Computed values

VBiCl6 in R-3, no. 148, -1% [0001] uniaxial strain; HSEsol; magnetization M: 0.25 μB/atom